DFT results

ordered MgS0.25Te0.75 (#25), P_{S} center, 1 of 4 replaced
functional: TASK
net spin moment of the cell: 0.978 μB
largest spin moment on one atom: 0.345 μB